Calculated properties

Ba2O6PbTi [No. 123]
functional: MACE-MPA-0+D3(BJ) (machine-learned potential)
energy of formation: -2.60 eV/atom